Calculated properties

Q: What does r²SCAN give for Pt$_{2}$CoHf$_{6}$ (space group Amm2, No. 38)?
A: The Hf 5d electron count per atom (filled states) is 3.0, the E$_{F}$-referenced center of mass of the occupied Hf 5d partial DOS is -2.17 eV, the Co 3d electron count per atom (filled states) is 7.9, the E$_{F}$-referenced center of mass of the occupied Co 3d partial DOS is -2.42 eV, the Pt 5d electron count per atom (filled states) is 8.8 and the E$_{F}$-referenced center of mass of the occupied Pt 5d partial DOS is -4.11 eV.

Q: What does r²SCAN give for Tc$_{2}$CaBa$_{2}$N$_{6}$ (space group C2/m, No. 12)?
A: The energy above the convex hull is 0.0 meV/atom, the cohesive energy is 5.07 eV atom⁻¹ and the ρ$_{calc}$ is 4.92 g/cm^3.

Task: estimate the r²SCAN result for Ni6SiB2 (space group Immm).
Answer: partial DOS of Ni 3d states at E$_{F}$ per eV and Ni atom 0.59, partial DOS of Si 3p states at E$_{F}$ per eV and Si atom 0.32 and partial DOS of B 2p states at E$_{F}$ per eV and B atom 0.28

Task: estimate the r2SCAN+rVV10 result for Hg$_{2}$IBr (space group I4mm, No. 107).
Answer: cell volume per atom 33 Å3/atom

Q: What does r2SCAN shifted to the HSE06 gap give for IrNa$_{2}$K$_{2}$O$_{4}$ (space group P2$_{1}$/c, No. 14)?
A: The long-wavelength refractive index is 1.91, the clamped-ion dielectric permittivity ε(∞) is 3.65, the index of refraction at 589 nm is 2.02, the Δn (long-wavelength limit) is 0.174, the birefringence Δn at 589 nm is 0.206 and the photon energy at which the direct absorption coefficient reaches 1 μm⁻¹ is 2.56 eV.

Q: What does r²SCAN give for zinc(II) selenide (space group R3m, No. 160)?
A: The electron DOS effective mass is 0.13 m_0, the conduction-band effective DOS at room temperature is 1.2e+18 cm⁻³, the splitting between the lowest and second-lowest conduction bands is 0.90 eV, the effective mass (holes) is 0.95 m_0, the valence-band density-of-states effective mass is 1.5 m_0 and the valence band effective density of states N$_{v}$ at room temperature is 4.7e+19 cm⁻³.
Experiment gives ZnSe (F-43m) a hole mass of 0.6 m_e (density-of-states).

Q: What does r2SCAN+U give for CuMgPt$_{2}$O$_{6}$ (space group Cmmm)?
A: The heat of formation is -1.2 eV atom⁻¹.

Q: What does r²SCAN give for SnRhSr$_{2}$O$_{6}$ (space group P2$_{1}$/c, No. 14)?
A: The Rh-site μ$_{spin}$ magnitude (incl. SOC) is 0.47 μ_B.

Q: What does r²SCAN give for CsRb2GdF6 (space group C2/m)?
A: The Gd 4f electron count per atom (filled states) is 7.1, the DOS-weighted average of E − E$_{VBM}$ over occupied Gd 4f states is -0.66 eV, the F 2p electron count per atom (filled states) is 5.7 and the DOS-weighted average of E − E$_{VBM}$ over occupied F 2p states is -1.42 eV.

Q: What does HSE06 give for AuAgF$_{7}$ (space group Pnma, No. 62)?
A: The calculated VBM–CBM gap is 2.7 eV.

Task: estimate the r²SCAN result for PtBa$_{4}$As (space group I4/mcm, No. 140).
Answer: worst-axis ρ$_{0λ}$ 79.5 ×10⁻¹⁶ Ω m² and transport spin polarization -6 %

Task: estimate the r²SCAN result for AlIr$_{4}$Mg$_{2}$Si$_{3}$ (space group P$\bar{4}$m2, No. 115).
Answer: bulk modulus K 176 GPa